First-principles data

Calculations on a surface Ge atom (bonded to Cl, 2 Ge and Si; 2.0 Å below the surface's top heavy atom) of Cl:Si0.5Ge0.5(100)-(2×1) with both atoms of every dimer singly Cl-terminated with PBEsol ΔSCF on r2SCAN+rVV10 geometries (remark: one random arrangement of the alloy; a 3p hole stands in for the 3d one) yield a core-level Ge 3d5/2 binding energy (from the vacuum level, calibrated to one measured line) of 35.46 eV and a core-level Ge 3d5/2 binding-energy shift (relative to the substrate's own line) of 0.50 eV. With PBEsol ΔSCF on r2SCAN+rVV10 geometries, we obtain for a surface Ge atom (bonded to 4 Ge; 3.3 Å below the surface's top heavy atom; one of 8 alike) of Cl–Ge(100)(2×1) with one Ge–Cl bond per dimer atom (remark: a 3p hole stands in for the 3d one) a core-level Ge 3d5/2 binding energy (from the vacuum level, calibrated to one measured line) of 35.14 eV and a core-level Ge 3d5/2 binding-energy shift (relative to the substrate's own line) of -0.06 eV.